Computed values

crystal	case	method	remark	result
amorphous InGaZnO4 of low density (4.75 g/cm³)	Ga atom (neighbours O at 1.83, 1.86, 1.89 and 1.91 Å; nearest metal In at 3.10 Å; 3.9 Å from the defect) at an O vacancy (charge +2; the missing O was bonded to 2 In and 1 Ga; nearest metals Ga at 2.0 Å, In at 2.4 Å, Zn at 2.8 Å, Ga at 2.8 Å and In at 2.8 Å)	LAK on r2SCAN geometries	such values missed their lab check; a learned potential made the glass; includes a lasting rearrangement of the glass	gallium-71 quadrupolar coupling C_Q 14.4 MHz; asymmetry parameter η of the electric field gradient tensor 0.36
a-In–Ga–Zn–O with cation ratio In:Ga:Zn = 2:2:1	Ga atom (bonded to 5 O; 3.17 Å from the defect) at interstitial H (charge -1; as a hydroxyl; nearest metals Zn at 2.4 Å, Ga at 2.5 Å, In at 2.5 Å, In at 3.0 Å and Ga at 3.2 Å)	LAK on r2SCAN geometries	such values missed their lab check; a learned potential made the glass; it may ionize in a larger cell; metals trap two of the electrons, and in HSE06 such forms are almost never as stable as charge +1	gallium-71 quadrupolar coupling C_Q -16.1 MHz
amorphous In-Ga oxide (In:Ga = 1:5)	Ga atom (bonded to 4 O; 3.93 Å from the defect) at interstitial H (charge -1; as a hydroxyl; nearest metals Ga at 2.6 Å, Ga at 2.6 Å, Ga at 2.7 Å, Ga at 2.8 Å and Ga at 2.8 Å)	HSE06 on r2SCAN geometries	such values missed their lab check; a learned potential made the glass; metals trap two of the electrons, and in HSE06 such forms are almost never as stable as charge +1; includes a lasting rearrangement of the glass	gallium-71 quadrupolar coupling C_Q -16.0 MHz
non-crystalline Ga2O3	Ga atom (bonded to 5 O; 3.38 Å from the defect) at an O vacancy holding two H (charge 0; as two H on metals; the missing O was bonded to 3 Ga; nearest metals Ga at 1.8 Å, Ga at 1.8 Å, Ga at 2.5 Å, Ga at 3.1 Å and Ga at 3.5 Å)	LAK on r2SCAN geometries	such values missed their lab check; a learned potential made the glass	gallium-71 quadrupolar coupling C_Q -15.6 MHz